Calculated properties

When a neutral zirconium vacancy defect (3-fold site) in Zr4InN3 in P63/mmc (supercell of 48 atoms) is calculated with r2SCAN, the average displacement of first-nearest-neighbor atoms away from the defect site is 0.070 Å and the max. displacement of host atoms is 0.097 Å. When a substitutional lead impurity at the aluminum site (site 1 of 2) in D022 TiAl3 (1 out of 27) is calculated with r2SCAN, the unit cell dimension a is 3.845 Å, the lattice parameter c is 8.631 Å, the doped-site bond distance d_avg, averaged over the 12 nearest neighbours is 2.901 Å and the lattice volume change on a per-atom basis is 1.960 %. When Hf6CoSe2 in P31m is calculated with rev-vdW-DF2, the density of states within about 0.4 eV of the Fermi energy is 0.615 states/eV per atom. When wurtzite-derived Zn2PN3 is calculated with HSE06, the cell volume per atom is 10.5 A^3/atom. We ran PBEsol on a substitutional vanadium impurity at the tellurium site in NaMgLaTeO6 in P21/m (1 out of 4) and found that its cell spin magnetic moment is 0.922 μB and its highest spin moment of any atom is 0.180 μB. We ran GAM on a substitutional silicon impurity at the boron site in Li3ScB2O6 in P21/c (1 out of 8) and found that its cell spin magnetic moment is 0.999 μB and its highest spin moment of any atom is 0.291 μB. When the (11-20) surface of Ga4AlN2As3 in R3m (5.5 Å film) is calculated with BEEF-vdW (remark: doubtful: it includes the strain energy of another functional's geometry), the surface energy γ is 0.33 J/m^2. When Sr2PrSbO6 in P21/c is calculated with PBEsol, the highest spin moment of any atom is 1.795 μB. When the Cd3STe2 (11-20) surface in P3m1 (11.1 Å thick film) is calculated with MGGAC, the theoretical E_g^dir is 2.180 eV. We ran HSE06 on a substitutional phosphorus impurity at the nitrogen site in VTi3C3N in R3m (1 out of 4) and found that its density of states within about 0.4 eV of the Fermi energy is 0.227 states/eV per atom. We ran PBEsol on Co3CuAl2 in P4mm and found that its S-wave velocity of the polycrystalline material is 3.483 km/s and its Debye characteristic temperature from elastic data is 514.8 K. We ran r2SCAN on a neutral zirconium vacancy defect (site 1 of 2) in ScZr4Se8 in R-3m (relative to the pure elements, supercell of 26 atoms) and found that its E_f is 2.15 eV. We ran PET-OMat-S (machine-learned potential) on a neutral Pd-on-Mg antisite in MgPd5Ga in P4/mmm (28-atom cell, from the pure elements) and found that its E_f is 1.76 eV. We ran PBEsol on a substitutional carbon impurity at the germanium site (next to 2 Ge and 2 Si) in Sn3Ge4Si5 in Pm (1 out of 8) and found that its density of states within about 0.4 eV of the Fermi energy is 0.146 states/eV per atom. When ordered Sr0.5Ca1.5GeS4 in C2 is calculated with GLLB-SC, the conduction-band effective mass is 0.63 mₑ. When Cl substituting for O in K2SO3 in P-3m1 (1 in 18) is calculated with HSE06 (remark: doubtful: it includes the strain energy of another functional's geometry), the substitutional energy is 2.04 eV.